Calculated properties

Ga2Te5 (I4/m) was studied in G₀W₀@r2SCAN (with r2SCAN's spin-orbit coupling added), where its calculated least direct gap by G0W0 with spin-orbit coupling equals 1.60 eV and its calculated excess of the least direct gap over the band gap by G0W0 with spin-orbit coupling equals 0.03 eV. Within r2SCAN+rVV10, AsTe3 (R-3m) is found to have a density of 6.69 g/cm³, an energy above competing phases of 100 meV/atom, a cohesive energy of 2.55 eV/atom and a states at Fermi level of 0.52 per eV per atom. MgCdGe2P4 (I-4) (temperature: 600, bands: hse06, doping: 19) was studied in Boltzmann transport at a constant relaxation time (r2SCAN's bands fitted to HSE06's, with spin-orbit coupling), where its Seebeck coefficient with 10¹⁹ holes per cm³ at 600 K from the bands alone equals 410 μV/K, its conductivity mass with 10¹⁹ holes per cm³ at 600 K equals 0.58 mₑ, its complexity factor with 10¹⁹ holes per cm³ at 600 K equals 3.0, its peak power factor with holes at 600 K for 10 fs equals 41.7 μW/(cm K²), its peak power factor with holes at 600 K for 10 fs along the best axis equals 44.7 μW/(cm K²) and its ratio of the best axis's peak power factor with holes at 600 K to the worst axis's at that doping equals 1.1. Within HSE06, Na2AuSb (Cmcm) is found to have a calculated least direct gap of 0.72 eV. AuScS2 (R-3m) was studied in AMSET without the carriers' screening of phonons (r2SCAN's bands fitted to HSE06's, with spin-orbit coupling), where its share of polar phonons in the pure crystal's scattering of electrons at 900 K equals 93 %, its ratio of the best axis's peak power factor with electrons at 900 K by AMSET to the worst axis's at that doping equals 1.8, its peak power factor with electrons at 900 K by AMSET along the best axis equals 25.7 μW/(cm K²), its conductivity with 10¹⁹ electrons per cm³ at 900 K by AMSET equals 11 S/cm and its mobility with 10¹⁹ electrons per cm³ at 900 K by AMSET equals 7 cm²/(V s). Within HSE06, AgAlTeS (Cc) is found to have a calculated band gap of 2.40 eV. Within r2SCAN, a MgNi3P2(201) slab (C2/m) (spin-restricted) is found to have a work function of 3.87 eV. Within r2SCAN, a BaGa2As2O7(0001) slab (R32) is found to have an ionization potential of 4.50 eV.